Calculated properties

We ran r2SCAN meta-GGA on yttrium-doped wurtzite AlN (8.33% of cation sites) (fully relaxed, one Al₄₄Y₄N₄₈ SQS, uniform switching through the layered hexagonal (P6_3/mmc) structure) and found that its spontaneous polarization Ps (half the switched charge along c) is 126.7 μC/cm2. We ran RPBE on V_O near the a-ZrO₂/a-SiO₂ interface (0.3 Å into the amorphous ZrO2 from interface 1, total charge 0, reaction: the O vacancy + H2 → 2 H on its cations) (remark: one path at one site in one model; the H2 is bound to the site; may include a change elsewhere in the stack; not checked against measurements) and found that its transition-state energy relative to the isolated neutral site and gas-phase H₂ is 1.09 eV and its relative energy of the final state (zero: separated neutral site and H₂ gas molecule) is -0.05 eV. We ran HSE06 hybrid DFT on orthorhombic Ru₈La₃B₆ [Fmmm] (r2SCAN-optimized geometry with lattice parameters a < b < c) and found that its ⟨vF⟩ is 3.71 ×10⁵ m/s. We ran r²SCAN+rVV10//rev-vdW-DF2 on adsorbed CH₃CH(CH₃)CH(CH₃)CH₃ on Ru(0001) (remark: the same calculation in rev-vdW-DF2 missed its lab check on binding energies) and found that its adsorption free energy in the harmonic approximation at 200 °C and 10 Pa is 0.24 eV, its adsorption free energy in the harmonic approximation at 300 °C and 10 Pa is 0.48 eV and its adsorption free energy in the harmonic approximation at 400 °C and 10 Pa is 0.72 eV. We ran r²SCAN on HSE06 geometries on La on the Hf site (La_Hf) in monoclinic ordered Hf₀.₅Zr₀.₅O₂ [Pc] (polar o-phase, (001) planes stacked Hf/Zr/Hf/Zr, q = 0, spin state S = 1/2, local symmetry ~C1) (remark: a lower, rearranged state exists; the defect's images may have set the spin's place) and found that its total spin-up minus spin-down population of the Hf atoms is -0.03 electrons, its total spin-up minus spin-down population of the La atoms is 0.01 electrons, its total spin-up minus spin-down population of the O atoms is 1.03 electrons and its total spin-up minus spin-down population of the Zr atoms is -0.01 electrons. We ran RPBE on rescaled rev-vdW-DF2 geometries on N-substituted NiAl(110) (one Al replaced in the terminating Al/Ni plane) (N does not stay on-site when relaxed) (remark: the same calculation in rev-vdW-DF2 missed its lab check on pure metals) and found that its E_subst for N replacing Al, with μ(N) = E(NH₃, gas) − (3/2)E(H₂, gas) and μ(Al) = E(solid Al) per atom is 3.02 eV and its impurity segregation energy, E(this site) − E(same site type 4.2 Å deep) is -1.55 eV. When Ge on Zr's site next to a vacancy of O in monoclinic ZrO2 [P21/c] (charge +2, on the O site with 3 Zr at 2.05 to 2.16 Å) is calculated with r2SCAN meta-GGA (remark: such values missed their lab check), the initial-state O 1s core-level shift ΔEB with respect to the perfect crystal for the atom at 4.0 Å from the defect centre is 0.74 eV and the initial-state O 1s core-level shift ΔEB with respect to the perfect crystal for the atom at 4.9 Å from the defect centre is 0.58 eV. When a Zn atom (bonded to 4 O; 2.54 Å from the defect) at an O vacancy (charge +2; the missing O was bonded to 4 Zn; nearest metals Zn at 2.2 Å, Zn at 2.3 Å, Zn at 2.5 Å, Zn at 2.6 Å and Zn at 2.7 Å) in amorphous In-Ga-Zn-O (In:Ga:Zn = 1:3:6) is calculated with LAK on r²SCAN geometries (remark: such values missed their lab check; a learned potential made the glass), the ⁶⁷Zn quadrupolar coupling constant C_Q is 32.5 MHz.